Simulation summary

[r²SCAN] MoO5V [P4/n], bands: r2scan: width of the frontier d band = 1.08 eV, strongest hopping in the frontier d bands = 0.122 eV, dimensions in which the strong hoppings join the ions = 2, spread of the frontier d orbitals' levels = 0.00 eV
[GGA-PBEsol] CuN2O6 [P2_1/c]: width of the frontier d band = 1.19 eV, strongest hopping in the frontier d bands = 0.141 eV, dimensions in which the strong hoppings join the ions = 2, spread of the frontier d orbitals' levels = 0.00 eV
[GGA-PBEsol] CrVO5 [P4/n]: width of the frontier d band = 1.07 eV, strongest hopping in the frontier d bands = 0.122 eV, dimensions in which the strong hoppings join the ions = 2, spread of the frontier d orbitals' levels = 0.00 eV
[GGA-PBEsol] Cu2Li6O6Zn [C2/m]: width of the frontier d band = 0.97 eV, strongest hopping in the frontier d bands = 0.077 eV, dimensions in which the strong hoppings join the ions = 2, spread of the frontier d orbitals' levels = 0.00 eV
[r²SCAN] V2O4·H2O [Fmm2], bands: r2scan: width of the frontier d band = 1.60 eV, strongest hopping in the frontier d bands = 0.164 eV, dimensions in which the strong hoppings join the ions = 2, spread of the frontier d orbitals' levels = 0.00 eV